DFT results

## PbTiF6 (R-3m)
r2SCAN results
hole effective mass in the ab plane: 8.7 mₑ
hole effective mass along [001]: 0.92 mₑ

## SrZrPt (P4/nmm)
r2SCAN results
density of states at the Fermi level: 0.78 per eV per atom

## HfNbSe4 (C2/m)
r2SCAN+rVV10 results
σ_abs/V for a small spherical nanoparticle in water at λ = 400–700 nm: 17 μm²/μm³
σ_abs/V for a small spherical nanoparticle in water at λ = 700–1350 nm: 7.0 μm²/μm³

## Cu3TaTeSe3 (R3m)
r2SCAN results
effective mass of electrons: 1.10 mₑ

## Au3Sn4 (C2/m)
r2SCAN results
Au 5d PDOS per atom integrated over occupied states: 9.6
occupied Au 5d band centre relative to E_F: -5.24 eV
Sn 5s PDOS per atom integrated over occupied states: 1.7
occupied Sn 5s band centre relative to E_F: -7.04 eV
Sn 5p PDOS per atom integrated over occupied states: 2.5
occupied Sn 5p band centre relative to E_F: -3.54 eV

## FeNiAl2 (P4/mmm)
r2SCAN results
average atomic basin volume of iron from Bader analysis: 18.2 Å³
average atomic basin volume of nickel from Bader analysis: 17.3 Å³
average atomic basin volume of aluminum from Bader analysis: 6.0 Å³

## ZnIn2Se3S (P1)
r2SCAN+rVV10 results
effective mass of electrons: 0.17 mₑ

## SrMgPt2Ga2 (P-3m1)
r2SCAN results
real part of the dielectric constant at a wavelength of 633 nm: -2.7
imaginary part of the dielectric constant at a wavelength of 633 nm: 12